Calculated properties

PBEsol gives the band of the bend of SiH bonded to three Si (4 modes per cell) at the reacting site after the step Si-H* + Si(nPr)Cl3 → Si-Si(nPr)Cl2* + HCl on Si(100)-(2×1):H with one H bonded to each Si of every dimer (supercell cross-section 1.2 nm²) (remark: not checked against measurements; the product may have lower forms) a surface-normal component of the infrared intensity per cell of 0.2 km/mol.